Simulation summary

copper iron disulfide (space group No. 122) by r²SCAN+rVV10 -> electron effective mass m* 1.60 m₀